DFT results

r2SCAN+rVV10 gives the band of the Mo-O stretch of O bonded to Mo (one mode per cell) at the reacting site after the step O-MoOCl3* + NH3 → O-MoOCl2(NH2)* + HCl (earlier: MoOCl4 binds at O-H and loses Cl as HCl) on α-cristobalite SiO2(101) with 4.9 single silanols per nm² (1.6 nm² cell) (remark: not checked against measurements; the product may have lower forms) an I<sub>IR</sub> per cell (E ⊥ surface) of 0.3 km/mol.

r2SCAN+rVV10 gives the band of the bend of IrH bonded to 9 Ir (the lower in wavenumber of 2 such; one mode per cell) at the reacting site after the step Pt(MeCp)Me3 → C9H15Pt* + H* (Pt(MeCp)Me3 dissociates at a C-H bond of the ring's methyl) on Ir(111), with a quarter layer of O in fcc hollows (2×2) (1.0 nm² cell) (remark: not checked against measurements; the product may have lower forms) an I<sub>IR</sub> per cell (E ⊥ surface) of 0.0 km/mol.

PBEsol predicts that the band of the rock of CH3 bonded to Si (the highest in wavenumber of 3 such; 3 modes per cell) at the reacting site after the step SiMe3(NMe2) → SiMe3* + NMe2* on bare gold (111) substrate (1.2 nm² cell) (remark: not checked against measurements; the real surface's full reconstruction is left out; the product may have lower forms) has an I<sub>IR</sub> per cell (E ⊥ surface) of 72 km/mol.

rev-vdW-DF2 predicts that the band of the Hf-Cl stretch of Cl bonded to Hf (2 modes per cell) at the reacting site after the step O-H* + HfCl4 → O-HfCl3* + HCl on AlN(10-10) with all Al on-top sites singly occupied by OH and all N on-top sites by H (0.9 nm² cell) (remark: not checked against measurements; the product may have lower forms; less sure, as it couples to atoms that were held) has an I<sub>IR</sub> per cell (E ⊥ surface) of 28 km/mol.

PBEsol gives the band of the symmetric Al-F stretch of F bonded to two Al (mixed with the skeletal bend at Al bonded to three F and three O; one mode per cell) on fluorinated α-Al2O3(0001), with 15.3 bridging F per nm² (1.4 nm² cell) (remark: not checked against measurements; less sure, as it couples to atoms that were held; rough, from few k-points) an infrared intensity per cell, sum of the two in-plane polarizations of 0.0 km/mol.

r2SCAN+rVV10 predicts that the band of the Ga-O stretch of OH bonded to Ga (the lower in wavenumber of 2 such; one mode per cell) at the reacting site after the step O-H* + AlMe3 → O-AlMe2* + CH4 on amorphous InGaZnO4 with 6.9 OH per nm² (1.2 nm² cell) (remark: not checked against measurements; one small patch, and a learned potential made the glass; the product may have lower forms) has an I<sub>IR</sub> per cell (E ⊥ surface) of 8.4 km/mol.

PBEsol predicts that the band of the O-H stretch of weakly hydrogen-bonded OH bonded to three Mg (2 modes per cell) at the reacting site after the step O-H* + Hf(NMe2)4 → O-Hf(NMe2)3* + HNMe2 on (111) surface of MgO, hydroxylated with 13.1 bridging OH per nm² (0.9 nm² cell) (remark: not checked against measurements; the product may have lower forms; rough, from few k-points) has an infrared intensity per cell, sum of the two in-plane polarizations of 88 km/mol.

r2SCAN+rVV10 predicts that the band of the C-H stretch of CH2 bonded to C and two Ru (the lower in wavenumber of 2 such; 2 modes per cell) at the reacting site after the step Et* → CH2=CH2* + H* (earlier: Et is adsorbed alone) on bare Ru(0001) (1.0 nm² cell) (remark: not checked against measurements; the product may have lower forms) has an I<sub>IR</sub> per cell (E ⊥ surface) of 0.7 km/mol.

r2SCAN+rVV10 predicts that the band of the antisymmetric Ru-C stretch of CH bonded to two C and Ru (mixed with the skeletal bend at CH bonded to two C and Ru; one mode per cell) at the reacting site after the step Si-H* + RuCp2 → Si-Ru(C5H5)* + CpH on Si(100)-(2×1)-H phase with all dimers doubly occupied as H–Si–Si–H (1.2 nm² cell) (remark: not checked against measurements; the product may have lower forms) has an I<sub>IR</sub> per cell (E ⊥ surface) of 1.3 km/mol.

PBEsol gives the band of the bend of CH bonded to two C and Ru (mixed with the C-C stretch of CH bonded to two C and Ru; the highest in wavenumber of 6 such; 2 modes per cell) at the reacting site after the step RuCp2 → Ru(C5H5)* + C5H5* on bare copper (111) substrate (0.9 nm² cell) (remark: not checked against measurements; the product may have lower forms) an I<sub>IR</sub> per cell (E ⊥ surface) of 0.0 km/mol.

r2SCAN+rVV10 predicts that the band of the rock of CH3 bonded to Si (mixed with the rock of CH3 bonded to Si and W; the higher in wavenumber of 2 such; one mode per cell) at the reacting site after the step SiMe3(NMe2) → SiMe3* + NMe2* on bare tungsten (110) substrate (1.1 nm² cell) (remark: not checked against measurements; the product may have lower forms) has an I<sub>IR</sub> per cell (E ⊥ surface) of 0.1 km/mol.

rev-vdW-DF2 gives the band of the rock of NH2 bonded to Si (mixed with the motion of the slab's own bonds; 7 modes per cell) at the reacting site before the step N-H* + HfI4 → N-HfI3* + HI on β-Si3N4(0001) with 6.0 NH2 and 6.0 NH per nm² (1.5 nm² cell) (remark: not checked against measurements) an I<sub>IR</sub> per cell (E ⊥ surface) of 6.6 km/mol.